First-principles data

PBE gives Cd$_7$Ge in P4/mmm (remark: without LO-TO splitting) a top zone-centre optical mode of 131 cm^-1.

PBE+D3(BJ) predicts that PbSiN$_2$ in R3m (remark: without LO-TO splitting) has a top zone-centre optical mode of 934 cm^-1.

PBE gives LiPF$_6$ in R$\bar{3}$ (remark: without LO-TO splitting) a top zone-centre optical mode of 771 cm^-1.

MACE-MPA-0 (machine-learned potential) predicts that InAlO$_3$ in C2/m (remark: without LO-TO splitting) has a top zone-centre optical mode of 752 cm^-1.

PET-OMat-S (machine-learned potential) predicts that Hg$_2$SSe in Cm (remark: without LO-TO splitting) has a top zone-centre optical mode of 237 cm^-1.

GFN1-xTB (tight binding) gives SbB$_3$N$_4$ in Imm2 (remark: without LO-TO splitting) a top zone-centre optical mode of 1601 cm^-1.

GFN1-xTB (tight binding) predicts that In$_3$Al$_2$P$_5$ in R3m (remark: without LO-TO splitting) has a top zone-centre optical mode of 389 cm^-1.

PBE predicts that WO$_3$ in Pm$\bar{3}$m (+1.5% (001) biaxial strain) (remark: without LO-TO splitting) has a top zone-centre optical mode of 543 cm^-1.

PBE gives half-Heusler TiCoAs (at 5 GPa) (remark: without LO-TO splitting) a top zone-centre optical mode of 294 cm^-1.

LDA predicts that BaSrNb$_2$O$_6$ in Fm$\bar{3}$m (remark: without LO-TO splitting) has a top zone-centre optical mode of 765 cm^-1.

LDA predicts that InTe-II (remark: without LO-TO splitting) has a top zone-centre optical mode of 93 cm^-1.

SevenNet-l3i5 (machine-learned potential) gives SnCd$_3$S$_4$ in Cmmm (remark: without LO-TO splitting) a top zone-centre optical mode of 253 cm^-1.

PBE gives Sc$_3$InAl$_2$N$_6$ in P4mm (remark: without LO-TO splitting) a top zone-centre optical mode of 786 cm^-1.

rev-vdW-DF2 gives merenskyite (PdTe$_2$) (with the lattice vectors of NiTe$_2$) (remark: without LO-TO splitting) a top zone-centre optical mode of 192 cm^-1.

PET-OMat-S (machine-learned potential) gives LaHg$_2$ in P6/mmm (remark: without LO-TO splitting) a top zone-centre optical mode of 109 cm^-1.

SevenNet-l3i5 (machine-learned potential) predicts that hcp Au (biaxially strained by +1% in the (11$\bar{2}$0) plane, cell otherwise fixed) (remark: without LO-TO splitting) has a top zone-centre optical mode of 98 cm^-1.